First-principles data

[r²SCAN] Ni₂IrPt₂ (112̄0) (No. 166), slab: large: DFT-r2SCAN adsorption energy of atomic fluorine = -0.55 eV
[r²SCAN] Na₁₄Cd₃Sb₄O₂₀ (No. 2): ΔEf = -1.70 eV atom⁻¹